crystal & case & functional & remark & result \\
\hline
bare (110) face of molybdenum & reaction MoO2Cl2 → MoO2Cl* + Cl* at a full inhibitor layer of hexamethyldisilazane (bound by SiMe3(NHSiMe3) → SiC3H10N* + SiC3H9*; 1.3 per nm²), less one molecule per cell,, A = 1.54 nm², P = 10 Pa & transition-state theory on r2SCAN+rVV10 & not checked against measurements; an upper limit; with estimated vibrations & log10 γ (γ = reaction probability per collision) at 400 °C 0.0 \\
the reaction AlHCl2* → AlHCl* + Cl* on Al-terminated γ-TiAl(110) & - & r2SCAN+rVV10//rev-vdW-DF2 & this method puts whole depositions too far uphill; the slab's lower magnetic state isn't used & reaction energy at infinite separation of the adsorbed species 0.35 eV \\
amorphous InGaZnO4 & Zn atom (bonded to 4 O; 3.88 Å from the defect) at interstitial H (charge -1; as H on metal; nearest metals Zn at 1.7 Å, In at 1.9 Å, Zn at 2.6 Å, Zn at 3.4 Å and Ga at 3.4 Å) & r2SCAN & not checked against measurements; a learned potential made the glass; usually not the lowest form at this charge; without the cell's charged background, about 0.2 eV higher per unit of positive charge; with the core hole its sign may differ & initial-state ΔBE(Zn 1s) vs. the Zn mean in the defect-free film -0.14 eV; initial-state contribution to the Zn 1s binding energy shift, referenced to the same atom with no defect present 0.04 eV \\
amorphous TiO$_2$ with 4.1 OH per 100 Å² of surface & reaction [C6H5N]H* + Ru(EtCp)2 → [C6H5N]Ru(EtCp)* + EtCpH (Ru(EtCp)2 = bis(ethylcyclopentadienyl)ruthenium) at a full inhibitor layer of aniline (bound by aniline + OH* → C6H6N* + H2O; 2.7 per nm²), less one molecule per cell,, cell footprint 1.46 nm² & rev-vdW-DF2//r2SCAN+rVV10 & not checked against measurements; one patch of a glass that a learned potential made & ΔE$_{rxn}$ (separated reactants → adsorbed products) 0.42 eV \\